rock salt ZnO with Co on 16.7% of the cation sites (stress-free, one quasi-random Zn40Co8O48 cell) was studied in DFT (r2SCAN) (remark: not checked against measurements), where its lattice constant a equals 4.264 Å.